Simulation summary

We ran r2SCAN on Pd₂RuY₃ in P4/mmm, tetragonal and found that its colour CIELAB (L*) is 77, its colour CIELAB (a*) is 2, its colour CIELAB (b*) is 10 and its colour CIELAB (C*) is 10.

When Pd₂MgSr₂ in C2/m, monoclinic is calculated with r2SCAN, the colour CIELAB (L*) is 77, the colour CIELAB (a*) is 2, the colour CIELAB (b*) is 7 and the colour CIELAB (C*) is 7.

We ran r2SCAN on FeNiRuGe in F-43m and found that its colour CIELAB (L*) is 79, its colour CIELAB (a*) is -4, its colour CIELAB (b*) is 2 and its colour CIELAB (C*) is 4.

When Sc₆Ge₂AsSe₃ in C2/m, monoclinic is calculated with r2SCAN, the colour CIELAB (L*) is 69, the colour CIELAB (a*) is 3, the colour CIELAB (b*) is 4 and the colour CIELAB (C*) is 5.

We ran r2SCAN on Cu2GeS3 in P31m and found that its colour CIELAB (L*) is 64, its colour CIELAB (a*) is -3, its colour CIELAB (b*) is 3 and its colour CIELAB (C*) is 4.

When CoPaGeH in P6̄m2, hexagonal is calculated with r2SCAN, the colour CIELAB (L*) is 78, the colour CIELAB (a*) is 2, the colour CIELAB (b*) is 4 and the colour CIELAB (C*) is 4.

We ran r2SCAN on Ta₄Zr₃ in I4/mmm, tetragonal and found that its colour CIELAB (L*) is 79, its colour CIELAB (a*) is 4, its colour CIELAB (b*) is 9 and its colour CIELAB (C*) is 10.

When SnAl₅Ca₂Sr₃ in P6̄m2, hexagonal is calculated with r2SCAN, the colour CIELAB (L*) is 79, the colour CIELAB (a*) is 1, the colour CIELAB (b*) is 2 and the colour CIELAB (C*) is 2.

We ran r2SCAN on Sc4RuCu2Al in R-3m and found that its colour CIELAB (L*) is 75, its colour CIELAB (a*) is 0.00, its colour CIELAB (b*) is -2 and its colour CIELAB (C*) is 2.

When Zn₄AuCu in C2/m, monoclinic is calculated with r2SCAN, the colour CIELAB (L*) is 90, the colour CIELAB (a*) is 0.00, the colour CIELAB (b*) is 4 and the colour CIELAB (C*) is 4.

We ran r2SCAN on Al₃ZnZr₂ in P6₃/mmc, hexagonal and found that its colour CIELAB (L*) is 78, its colour CIELAB (a*) is 0.00, its colour CIELAB (b*) is 2 and its colour CIELAB (C*) is 2.

We ran r2SCAN on TaAu3 in Pmmn and found that its colour CIELAB (L*) is 76, its colour CIELAB (a*) is 0.00, its colour CIELAB (b*) is 5 and its colour CIELAB (C*) is 5.